We ran PBE0 on SrGa₂Se₂Te₂ (No. 66) (using the BaGa₂Se₂Te₂ cell parameters) and found that its calculated minimum direct band gap is 2.670 eV.

We ran r²SCAN+D3(BJ) on KRbRuO₂Cl₄ (No. 119) and found that its lowest optical phonon frequency at Γ (imaginary shown as negative) is -131.8 cm-1, its direction-averaged optical dielectric constant is 3.061 and its n_avg (long-wavelength limit, mean over directions) is 1.749.

When Sc₂HfIn₃ (No. 123) is calculated with r²SCAN (remark: doubtful: the cells may be in different spin or electronic states, so their differences needn't come from the stated change), the DOS within ~0.4 eV of EF is 0.760 states/eV per atom.

When rhombohedral Bi₂Te₃ (No. 166) is calculated with sX-LDA, the calculated minimum direct band gap is 0.646 eV. As measured, Bi2Te3 (R-3m) has a smallest direct gap of 0.18 eV.

When Ba3Lu2O7 (I4/mmm) (-1% biaxial strain in the (110) plane) is calculated with r²SCAN+D3(BJ)-ATM, the calculated band gap is 0.00 eV.

When Mo10AlSn (C2/m) is calculated with PET-MAD-S 1.6 (machine-learned potential), the G_VRH is 72.08 GPa, the VRH Young's modulus is 191.6 GPa, the highest zone-center phonon frequency of the computed cell is 322.9 cm-1, the alloy formation enthalpy from the Cmmm parent compounds Mo₅Al and Mo₅Sn is 2.220 meV/atom, the VRH Poisson's ratio is 0.329 and the aggregate compressional wave velocity VP is 5.429 km/s.

We ran BEEF-vdW on LaHf₂Ni (No. 123) and found that its calculated band gap is 0.00 eV.

When PF₃ (No. 40) (under an applied pressure of 0.5 GPa) is calculated with rVV10 (remark: without LO-TO splitting), the maximum zone-center phonon frequency (no LO-TO splitting) is 775 cm-1.

We ran r²SCAN+D3(BJ) on ScBrI₂ (No. 11) and found that its mean atomic volume is 37.8 Å³/atom.

When ordered Cd₀.₂Zn₀.₈Se₀.₈Te₀.₂ (No. 44) (under an applied pressure of 2 GPa) is calculated with r²SCAN, the lowest optical phonon frequency at Γ (imaginary shown as negative) is 33.20 cm-1.

When CdSc₂O₄ (No. 111) (using the CdGa₂O₄ cell parameters) is calculated with TASK, the calculated band gap is 4.52 eV.

When Mg2SeTe (P4/mmm) is calculated with LAK, the CBM effective mass is 0.25 m_0.

When SC16 GaAs (+1% strain applied along the [001] axis) is calculated with r²SCAN50, the elastic strain energy is 1.093 meV/atom and the uniaxial stress (tension positive) is 1.591 GPa.

We ran MACE-MPA-0 (machine-learned potential) on Ca₃AuAl₃Si₂ (No. 189) and found that its G_VRH is 45.48 GPa, its VRH Young's modulus is 113.2 GPa, its single-crystal elastic constant C11 is 117.4 GPa, its single-crystal elastic constant C12 is 44.71 GPa, its single-crystal elastic constant C13 is 48.22 GPa and its single-crystal elastic constant C33 is 154.7 GPa.

We ran v2-sregTM on RbNa₂CuS₂ (No. 139) and found that its CBM effective mass is 0.39 m_0.

When Sr₂CaPbS₄ (No. 10) is calculated with DFT-LDA, the harmonic mean of the directional hole effective masses is 0.526 m_0.

When TaNb₂S₂Se₄ (No. 156) is calculated with rVV10 (remark: without LO-TO splitting), the maximum zone-center phonon frequency (no LO-TO splitting) is 354 cm-1.

When BaCa₂Bi₂ (No. 164) is calculated with GGA-PBEsol, the mean atomic volume is 39.3 Å³/atom.

We ran GGA-PBEsol on Ge₂SiN₄ (No. 74) (under biaxial strain of -2.25% in the (001) plane) and found that its mean atomic volume is 9.1 Å³/atom.

We ran MACE-MPA-0 (machine-learned potential) on hexagonal WC (+6.75% [0001]/[112̄0] shear strain) and found that its lowest optical phonon frequency at Γ (imaginary shown as negative) is 540.4 cm-1.

When AsSI (No. 12) is calculated with r²SCAN+D3(BJ), the volumetric mass density is 4.665 g/cc, the mean nearest-neighbour (NN) spacing is 2.488 angstrom, the unit cell dimension a is 13.05 angstrom, the lattice parameter b is 3.853 angstrom, the unit cell dimension c is 8.683 angstrom and the lattice parameter β (conventional cell) is 130.3 °.

We ran r²SCAN+rVV10 on Mn₃Ga₂Al (No. 65) and found that its magnetic moment per atom is 1.38 μB per atom.

We ran PET-OMAD-S (machine-learned potential) on VNbGe₄ (No. 12) and found that its formation energy per atom is -0.28 eV atom⁻¹.

We ran HSE on Ru₄NiRh₃P₄ (No. 215) and found that its aggregate compressional wave velocity VP is 6.160 km/s, its transverse sound velocity vt of the polycrystalline aggregate is 2.648 km/s and its ΘD (elastic) is 374.6 K.